Calculated properties

the reaction Co(acac)2* → Co(acac)* + acac* on Si-terminated CoSi2(111) precovered with 2.7 acac per nm², 1.49 nm² cell, acac: acetylacetonate by harmonic transition-state theory on RPBE//rev-vdW-DF2 (remark: an adsorbed state may be short-lived; the barrier may be far too high, as the path may not begin at the reactant's lowest pose; the layer rearranges into a higher form than its reference, and a lower one may exist; the search may have missed a lower arrangement of the layer; may be too fast, as any rise to the separated fragments isn't counted; the reactant is unbound in this method, so this means little) => log10 of the forward rate coefficient in s⁻¹ at 200 °C -31.8, log10 of the forward rate coefficient in s⁻¹ at 300 °C -24.4, log10 of the forward rate coefficient in s⁻¹ at 400 °C -19.3
reaction Ru(Me-amd)2(CO)2* → Ru(CH3NC(CH3)NCH2)(Me-amd)(CO)2* + H* on Ru(10-15) precovered with 5.9 Si per nm², 1.69 nm² cell, Me-amd: N,N'-dimethylacetamidinate by harmonic transition-state theory on rev-vdW-DF2 (remark: this method missed its lab check on clean surfaces' barriers; an adsorbed state may be short-lived; may be too fast, as any rise to the separated fragments isn't counted) => log10 of the forward rate coefficient in s⁻¹ at 200 °C 5.9, log10 of the forward rate coefficient in s⁻¹ at 300 °C 7.3, log10 of the forward rate coefficient in s⁻¹ at 400 °C 8.3
reaction Rh(CH2CHCHCH2)(Cp)* → Rh(CH2CHCCH2)(Cp)* + H* on Rh(111) precovered with 10.2 O per nm², 1.57 nm² of surface per periodic cell by harmonic transition-state theory on RPBE//rev-vdW-DF2 (remark: an adsorbate's ring lies on the surface, and has nearly left its metal; may be too fast, as any rise to the separated fragments isn't counted; the reactant is unbound in this method, so this means little) => log10 of the forward rate coefficient in s⁻¹ at 200 °C 13.0, log10 of the forward rate coefficient in s⁻¹ at 300 °C 13.1, log10 of the forward rate coefficient in s⁻¹ at 400 °C 13.1
reaction AlH3(N(CH3)3)* → AlH2(N(CH3)3)* + H* on Al/Cu-terminated η2-CuAl(001) (axes b < c < a) by harmonic transition-state theory on rev-vdW-DF2 (remark: this method missed its lab check on barriers) => log10 of the forward rate coefficient in s⁻¹ at 200 °C 7.0, log10 of the forward rate coefficient in s⁻¹ at 300 °C 8.1, log10 of the forward rate coefficient in s⁻¹ at 400 °C 8.9, common logarithm of the rate constant of the back reaction in s⁻¹ per site, at 300 °C and unit coverages 9.7, log10 of the probability of reaction per surface impingement from the gas at 300 °C 0.0
NH2* → NH* + H* over Ir(111) with a NH precoverage of 7.8 per nm², 1.03 nm² of surface per periodic cell by harmonic transition-state theory on RPBE//rev-vdW-DF2 (remark: the layer has a lower arrangement that the search missed; the barrier may be far too high, as the path may not begin at the reactant's lowest pose; the barrier may be too low, as DFT didn't follow the whole path) => log10 of the forward rate coefficient in s⁻¹ at 400 °C 0.0
O elimination from adsorbed MoO2(acac)2, giving MoO(acac)2* and O*, on Mo(110) at an Zn precoverage of 14.3 nm⁻², 1.75 nm² cell, acac: acetylacetonate by harmonic transition-state theory on rev-vdW-DF2 (remark: this method missed its lab check on clean surfaces' barriers; may be too fast, as any rise to the separated fragments isn't counted) => log10 of the forward rate coefficient in s⁻¹ at 200 °C -1.9, log10 of the forward rate coefficient in s⁻¹ at 300 °C 0.6, log10 of the forward rate coefficient in s⁻¹ at 400 °C 2.3, log10 of the probability of reaction per surface impingement from the gas at 300 °C -4.1
NH3* + I* -> NH2* + HI* step on the Al-terminated NiAl(100) slab by harmonic transition-state theory on optB88-vdW//rev-vdW-DF2 (remark: the same calculation in rev-vdW-DF2 missed its lab check on barriers; no saddle, and the path may rise further) => log10(k_f/s⁻¹) at 200 °C, per site at unit coverages -5.4, log10(k_f/s⁻¹) at 300 °C, per site at unit coverages -2.0, log10(k_f/s⁻¹) at 400 °C, per site at unit coverages 0.4, common logarithm of the rate constant of the back reaction in s⁻¹ per site, at 300 °C and unit coverages 8.9